Compound & Case & Method & Remark & Result \\
\hline
amorphous InGaZnO4 quenched at 3 K/ps & O atom (bonded to 2 In and 1 Zn; 1.82 Å from the defect) at interstitial H (charge -1; as a hydroxyl; nearest metals In at 2.5 Å, In at 2.5 Å, In at 2.7 Å, Zn at 2.8 Å and Zn at 2.8 Å) & r2SCAN & such values missed their lab check; a learned potential made the glass; it may ionize in a larger cell; metals trap two of the electrons, and in HSE06 such forms are almost never as stable as charge +1; includes a lasting rearrangement of the glass & ¹⁷O quadrupolar coupling constant C_Q 2.95 MHz; η (EFG) 0.57 \\
amorphous In-Ga-Zn oxide (In:Ga:Zn = 4:2:3) & O atom (bonded to 2 In and 2 Ga; 2.86 Å from the defect) at an O vacancy holding two H (charge 0; as two H on metals; the missing O was bonded to 3 In and 1 Zn; nearest metals Zn at 2.1 Å, In at 2.2 Å, In at 2.3 Å, In at 2.5 Å and Zn at 3.1 Å) & HSE06 on r2SCAN geometries & such values missed their lab check; a learned potential made the glass & ¹⁷O quadrupolar coupling constant C_Q 1.85 MHz \\
amorphous 1:3:2 indium-gallium-zinc oxide & O atom (bonded to 1 In, 2 Ga and 1 Zn at 1.88 to 2.37 Å), pristine structure from quench run 5 & r2SCAN with semicore states & such values missed their lab check; a learned potential made the glass & ¹⁷O quadrupolar coupling constant C_Q 3.84 MHz \\
amorphous 5:1:6 indium-gallium-zinc oxide & O atom (bonded to 1 In and 3 Zn; 3.83 Å from the defect) at interstitial H (charge +1; as a hydroxyl; nearest metals Zn at 2.6 Å, In at 2.7 Å, In at 2.7 Å, In at 2.9 Å and Zn at 2.9 Å) & r2SCAN & such values missed their lab check; a learned potential made the glass & ¹⁷O quadrupolar coupling constant C_Q 3.71 MHz; η (EFG) 0.59 \\
amorphous 2:2:1 indium-gallium-zinc oxide & O atom (bonded to 1 In and 2 Ga at 1.86 to 2.18 Å), pristine structure from quench run 6 & r2SCAN with semicore states & such values missed their lab check; a learned potential made the glass; the sign means little, as η is near 1 & ¹⁷O quadrupolar coupling constant C_Q 3.65 MHz \\